Computed values

r2SCAN, with a core hole predicts that copper magnesium indium telluride (CuMgInTe₃) in No. 20 (element: In) has a site-averaged indium 3d5/2 XPS binding energy calculated with a core hole of 444.53 eV and a range of In 3d5/2 core-level binding energies across sites of 0.00 eV.